DFT results

Sr2CoPdO5 (Cmc2_1) was studied in HSE06, where its computed least direct gap equals 1.27 eV.
Within r2SCAN, PtF4 (P212121) is found to have an electron density of states mass of 8.4 m_e, an effective density of conduction states at 300 K of 6.1e+20 per cm³, a distance to the next conduction band of 0.00 eV, a hole mass of 9.5 m_e, a hole density of states mass of 11 m_e and an effective density of valence states at 300 K of 8.5e+20 per cm³.